DFT results

Cu2ZnSiSe2S2 (P1, no. 1) by r2SCAN+rVV10 -> ρ_calc 4.78 g/cm^3, E_compound − E_competing phases 5 meV/atom, cohesive energy (E_coh) 3.87 eV/atom
LiAg40Au15 (P1, no. 1) by r2SCAN -> ρ_calc 12.45 g/cm^3, E_compound − E_competing phases 19 meV/atom, cohesive energy (E_coh) 3.05 eV/atom, density of states at the Fermi level 0.26 per eV per atom
Zn2BeO3 (Imm2, no. 44) by r2SCAN+rVV10 -> ρ_calc 5.29 g/cm^3, E_compound − E_competing phases 60 meV/atom, cohesive energy (E_coh) 4.69 eV/atom
Ca7Hf12SnO32 (Cm, no. 8) by r2SCAN -> ρ_calc 6.86 g/cm^3, E_compound − E_competing phases 87 meV/atom, cohesive energy (E_coh) 7.08 eV/atom
Ti3WC4 (R-3m) by r2SCAN -> ρ_calc 7.67 g/cm^3, E_compound − E_competing phases 57 meV/atom, cohesive energy (E_coh) 7.31 eV/atom, density of states at the Fermi level 0.23 per eV per atom
Y3InC (Pm-3m, no. 221) by r2SCAN -> ρ_calc 5.49 g/cm^3, cohesive energy (E_coh) 5.17 eV/atom, density of states at the Fermi level 0.067 per eV per atom
Zn16Hf7NbO32 (C2/m, no. 12) by r2SCAN -> ρ_calc 6.79 g/cm^3, E_compound − E_competing phases 78 meV/atom, cohesive energy (E_coh) 5.39 eV/atom
Bi3InS6 (P21/m, no. 11) by r2SCAN+rVV10 -> ρ_calc 6.12 g/cm^3, E_compound − E_competing phases 21 meV/atom, cohesive energy (E_coh) 3.39 eV/atom